Simulation summary

r2SCAN+rVV10 run on Mg1 Rb1 Se3 Zr1 [P21/m, no. 11] finished: magnetic moment per atom = 0.00 μB/atom
r2SCAN+U+rVV10 run on Tl2NiBr5 [I4mm] finished: magnetic moment per atom = 0.12 μB/atom
r2SCAN run on B1 Cr1 W1 [Pnma, no. 62] finished: magnetic moment per atom = 0.00 μB/atom
r2SCAN run on Mg1 Sc3 [Immm, no. 71] finished: magnetic moment per atom = 0.00 μB/atom
r2SCAN run on C1 Cr3 Ta3 [Fd-3m, no. 227] finished: magnetic moment per atom = 0.00 μB/atom
r2SCAN run on Ga5 Nb1 Ti6 [Immm, no. 71] finished: magnetic moment per atom = 0.13 μB/atom
r2SCAN+U run on Ba3 Ni1 O9 Ru2 [P-3m1, no. 164] finished: magnetic moment per atom = 0.00 μB/atom
r2SCAN run on Co3 Ga2 V3 [R3m, no. 160] finished: magnetic moment per atom = 0.00 μB/atom
r2SCAN run on Bi1 Ca1 O6 Sr2 [R-3, no. 148] finished: magnetic moment per atom = 0.10 μB/atom
r2SCAN run on VPd3 [Pmmn] finished: magnetic moment per atom = 0.00 μB/atom
r2SCAN run on Hf3Cu2Au [P4mm] finished: magnetic moment per atom = 0.05 μB/atom
r2SCAN run on Ga1 Rh1 Ti2 [F-43m, no. 216] finished: magnetic moment per atom = 0.51 μB/atom
r2SCAN+U run on Ca3 Mn1 O8 Sr4 [R-3m, no. 166] finished: magnetic moment per atom = 0.00 μB/atom
r2SCAN+rVV10 run on Na2PbNpBr8 [P2/m] finished: magnetic moment per atom = 0.00 μB/atom
r2SCAN+rVV10 run on Cs2Li2US4 [C2/m] finished: magnetic moment per atom = 0.22 μB/atom
r2SCAN+U run on Fe2 K9 O7 [P213, no. 198] finished: magnetic moment per atom = 0.50 μB/atom
r2SCAN+rVV10 run on Rb2CeCuCl8 [P-1] finished: magnetic moment per atom = 0.00 μB/atom
r2SCAN run on Ce1 Cu2 Np1 O2 S2 [P4mm, no. 99] finished: magnetic moment per atom = 0.62 μB/atom
r2SCAN+rVV10 run on C12H24Br8Fe3N24 [P-3] finished: magnetic moment per atom = 0.00 μB/atom
r2SCAN run on HfMnGe [Pnma] finished: magnetic moment per atom = 0.00 μB/atom
r2SCAN run on SrTa4S8 [C2/m] finished: magnetic moment per atom = 0.00 μB/atom
r2SCAN+U run on Li4 Ni1 O8 Pd3 [C2/m, no. 12] finished: magnetic moment per atom = 0.00 μB/atom
r2SCAN run on K1 S8 Ti5 [C2/m, no. 12] finished: magnetic moment per atom = 0.00 μB/atom
r2SCAN run on HfMnB4 [Pbam] finished: magnetic moment per atom = 0.00 μB/atom